First-principles data

Q: What does DFT (PBE) give for N2 Si1 Zn1 (R3m, rhombohedral) (uniaxially strained by -2.25% along [11-20]) (remark: without LO-TO splitting)?
A: The ω_max(Γ) is 993 cm^-1.

Task: estimate the AM05 result for C3 Nb1 Ta1 V1 (Cm, monoclinic).
Answer: density of states within about 0.4 eV of the Fermi energy 0.429 states/eV per atom